First-principles data

| Formula | System | Functional | Remark | Result |
|---|---|---|---|---|
| 180° domain wall on the (010) plane of Pca2_1 ZrO2 | with the tetragonal pattern reversed and the polar layers in register, which is locally Pbca, strained across the polar axis by 0% along a and -1.5% along b | r²SCAN+rVV10 | - | mean bond distance around Zr atoms in the domain interior 2.154 Å; mean Zr bond length at the domain wall 2.152 Å; Zr mean bond length (moving domain wall, transition state) 2.142 Å |
| 180° domain wall on the (110) plane of Pca2_1 Hf0.5Zr0.5O2 | with the tetragonal pattern kept and the polar layers shifted by half a cell, cations ordered in planes that alternate along a | r²SCAN+rVV10 | - | mean bond distance around Zr atoms in the domain interior 2.159 Å; mean bond distance around Hf atoms in the domain interior 2.144 Å; mean Hf bond length at the domain wall 2.173 Å; mean Zr bond length at the domain wall 2.186 Å; Zr mean bond length (moving domain wall, transition state) 2.178 Å; Hf mean bond length (moving domain wall, transition state) 2.163 Å |
| α-PbO2-type TiO2 with 3 Zr for Ti in 8 formula units | one quasi-random cell, stress-free, space group P1 | r²SCAN+rVV10 | not checked against measurements; the α-PbO2-type cell's phonons weren't tested | ⟨Zr–X⟩ bond length 2.072 Å; Zr effective coordination number 5.7; ⟨Ti–X⟩ bond length 1.941 Å; Ti effective coordination number 5.3 |
| anatase TiO2:Zr (4 Zr_Ti per 8 f.u.) | SG P21, 1 SQS cell, unstressed | r²SCAN+rVV10 | not checked against measurements | ⟨Zr–X⟩ bond length 2.073 Å; Zr effective coordination number 5.9; ⟨Ti–X⟩ bond length 1.960 Å; Ti effective coordination number 5.8 |
| 180° domain wall on the (010) plane of Pca2_1 Zr0.875Ce0.125O2 | tetragonal distortion pattern reversed across the wall, polar layers aligned, Pbca-like at the wall, single random configuration of 168 sites | r²SCAN+rVV10 | - | mean bond distance around Zr atoms in the domain interior 2.166 Å; mean bond distance around Ce atoms in the domain interior 2.287 Å; mean Zr bond length at the domain wall 2.163 Å |